Calculated properties

At the transition-state theory on HSE06-D3(BJ)//r2SCAN+rVV10 level, the reaction Mo(NtBu)2(NMe2)2 → MoC12H30N4* (in which the surface's N-Si bond parts; Mo(NtBu)2(NMe2)2 = bis(tert-butylimido)bis(dimethylamido)molybdenum) on a-Si3N4 with 4.3 NH2/nm² and 4.3 NH/nm² (in-plane cell area 2.33 nm², pressure of the gas 10 Pa) (remark: r2SCAN+rVV10 missed its lab check on sticking probabilities; its edge-sharing tetrahedra may be unusually reactive; one patch of a glass that a learned potential made; the slab has a lower form; with estimated vibrations) shows a log10[k(250 °C)/s⁻¹] for the adsorbed precursor state reacting of -2.7.
At the transition-state theory on rev-vdW-DF2//r2SCAN+rVV10 level, the reaction Hf(NEtMe)4 → Hf(NEtMe)3* + NEtMe* (Hf(NEtMe)4 = tetrakis(ethylmethylamido)hafnium) at a full inhibitor layer of pyridine (bound by pyridine → C5H4N* + ½ H2; 4.7 per nm²) on clean W(110) (in-plane cell area 1.48 nm², pressure of the gas 10 Pa) (remark: not checked against measurements; from a constrained structure, not a true saddle; the inhibitors move aside, over an unknown barrier; with estimated vibrations) shows a log10[k(250 °C)/s⁻¹] for the adsorbed precursor state reacting of -42.9.